{"compound": "SrBaGe", "space_group": "Pnma", "method": "r2SCAN meta-GGA", "Ba RMS displacement per axis at 298 K [Å]": 0.145, "Sr RMS displacement per axis at 298 K [Å]": 0.125, "Ge RMS displacement per axis at 298 K [Å]": 0.124}
{"compound": "BiYO₃", "space_group": "R3c", "method": "r2SCAN meta-GGA", "Y RMS displacement per axis at 298 K [Å]": 0.081, "Bi RMS displacement per axis at 298 K [Å]": 0.092, "O RMS displacement per axis at 298 K [Å]": 0.102}
{"compound": "Cs2ZnH4", "space_group": "Pnma", "method": "r2SCAN meta-GGA", "Cs RMS displacement per axis at 298 K [Å]": 0.165, "Zn RMS displacement per axis at 298 K [Å]": 0.145, "H RMS displacement per axis at 298 K [Å]": 0.221}
{"compound": "CoAgS₂", "space_group": "P6₃/mmc", "method": "r2SCAN meta-GGA", "Ag RMS displacement per axis at 298 K [Å]": 0.154, "Co RMS displacement per axis at 298 K [Å]": 0.065, "S RMS displacement per axis at 298 K [Å]": 0.072}
{"compound": "Al₈Cr₄La", "space_group": "I4/mmm", "method": "r2SCAN meta-GGA", "La RMS displacement per axis at 298 K [Å]": 0.069, "Cr RMS displacement per axis at 298 K [Å]": 0.069, "Al RMS displacement per axis at 298 K [Å]": 0.081}
{"compound": "CrLa₆Ge₂S₁₄", "space_group": "P1", "method": "r2SCAN meta-GGA", "La RMS displacement per axis at 298 K [Å]": 0.090, "Cr RMS displacement per axis at 298 K [Å]": 0.112, "Ge RMS displacement per axis at 298 K [Å]": 0.087, "S RMS displacement per axis at 298 K [Å]": 0.096}
{"compound": "CrGeTe₃", "space_group": "R3̄", "method": "r2SCAN+rVV10", "Cr RMS displacement per axis at 298 K [Å]": 0.102, "Ge RMS displacement per axis at 298 K [Å]": 0.109, "Te RMS displacement per axis at 298 K [Å]": 0.106}
{"compound": "pyrite-type MgF₂", "method": "r2SCAN meta-GGA", "Mg RMS displacement per axis at 298 K [Å]": 0.078, "F RMS displacement per axis at 298 K [Å]": 0.086}
{"compound": "Bi₂Pd₄Zr₃Sb₂", "space_group": "I4̄2m", "method": "r2SCAN meta-GGA", "Zr RMS displacement per axis at 298 K [Å]": 0.073, "Pd RMS displacement per axis at 298 K [Å]": 0.081, "Bi RMS displacement per axis at 298 K [Å]": 0.078, "Sb RMS displacement per axis at 298 K [Å]": 0.080}
{"compound": "PbK₂O₃", "space_group": "P6₃/mcm", "method": "r2SCAN meta-GGA", "K RMS displacement per axis at 298 K [Å]": 0.110, "Pb RMS displacement per axis at 298 K [Å]": 0.077, "O RMS displacement per axis at 298 K [Å]": 0.094}
{"compound": "TiTc", "space_group": "Pm-3m", "method": "r2SCAN meta-GGA", "Ti RMS displacement per axis at 298 K [Å]": 0.068, "Tc RMS displacement per axis at 298 K [Å]": 0.062}
{"compound": "CuP₂", "space_group": "P2₁/c", "method": "r2SCAN meta-GGA", "Cu RMS displacement per axis at 298 K [Å]": 0.101, "P RMS displacement per axis at 298 K [Å]": 0.075}
{"compound": "AlLi₅S₄", "space_group": "P2₁/m", "method": "r2SCAN meta-GGA", "Li RMS displacement per axis at 298 K [Å]": 0.163, "Al RMS displacement per axis at 298 K [Å]": 0.102, "S RMS displacement per axis at 298 K [Å]": 0.110}
{"compound": "RbZn4As3", "space_group": "P4/mmm", "method": "r2SCAN meta-GGA", "Rb RMS displacement per axis at 298 K [Å]": 0.158, "Zn RMS displacement per axis at 298 K [Å]": 0.132, "As RMS displacement per axis at 298 K [Å]": 0.117}
{"compound": "Zn₂Ba₂P₂O", "space_group": "C2/m", "method": "r2SCAN meta-GGA", "Ba RMS displacement per axis at 298 K [Å]": 0.099, "Zn RMS displacement per axis at 298 K [Å]": 0.096, "P RMS displacement per axis at 298 K [Å]": 0.090, "O RMS displacement per axis at 298 K [Å]": 0.103}
{"compound": "Gd₂MoO₁₂Se₃", "space_group": "P1̄", "method": "r2SCAN meta-GGA", "Gd RMS displacement per axis at 298 K [Å]": 0.073, "Mo RMS displacement per axis at 298 K [Å]": 0.072, "Se RMS displacement per axis at 298 K [Å]": 0.075, "O RMS displacement per axis at 298 K [Å]": 0.096}
{"compound": "Cd₂MgS₃", "space_group": "Cmc2₁", "method": "r2SCAN meta-GGA", "Mg RMS displacement per axis at 298 K [Å]": 0.119, "Cd RMS displacement per axis at 298 K [Å]": 0.130, "S RMS displacement per axis at 298 K [Å]": 0.115}
{"compound": "Mn₃Na₂Cl₈", "space_group": "R3̄m", "method": "r2SCAN+U", "Na RMS displacement per axis at 298 K [Å]": 0.163, "Mn RMS displacement per axis at 298 K [Å]": 0.133, "Cl RMS displacement per axis at 298 K [Å]": 0.136}
{"compound": "GaLiRb₂F₆", "space_group": "R3̄m", "method": "r2SCAN meta-GGA", "Rb RMS displacement per axis at 298 K [Å]": 0.113, "Li RMS displacement per axis at 298 K [Å]": 0.140, "Ga RMS displacement per axis at 298 K [Å]": 0.087, "F RMS displacement per axis at 298 K [Å]": 0.120}
{"compound": "Ba₃Si₄", "space_group": "P4₂/mnm", "method": "r2SCAN meta-GGA", "Ba RMS displacement per axis at 298 K [Å]": 0.113, "Si RMS displacement per axis at 298 K [Å]": 0.112}
{"compound": "CoLi₈O₆", "space_group": "P6₃cm", "method": "r2SCAN+U", "Li RMS displacement per axis at 298 K [Å]": 0.105, "Co RMS displacement per axis at 298 K [Å]": 0.069, "O RMS displacement per axis at 298 K [Å]": 0.083}
{"compound": "MoMg₃N₄", "space_group": "C2/m", "method": "r2SCAN meta-GGA", "Mg RMS displacement per axis at 298 K [Å]": 0.075, "Mo RMS displacement per axis at 298 K [Å]": 0.057, "N RMS displacement per axis at 298 K [Å]": 0.073}
{"compound": "IrS₄", "space_group": "P2₁/c", "method": "r2SCAN+rVV10", "Ir RMS displacement per axis at 298 K [Å]": 0.084, "S RMS displacement per axis at 298 K [Å]": 0.095}
{"compound": "Mo₂Hf", "space_group": "Fd3̄m", "method": "r2SCAN meta-GGA", "Hf RMS displacement per axis at 298 K [Å]": 0.064, "Mo RMS displacement per axis at 298 K [Å]": 0.060}